Formula; Symmetry; Case; Method; Result
CuNiCr4Se8; F-43m; neutral Ni vacancy, Ni-rich; r²SCAN; "defect formation energy (no ionic relaxation) 1.15 eV; variation of the total magnetic moment 0.7 Bohr magnetons"
monoclinic Ba₃Si₄P₆; #11; (001) face, terminated by 2 P, with Ba beneath; r²SCAN; change in distance of the outermost P atoms from the slab midplane on relaxation 0.08 Å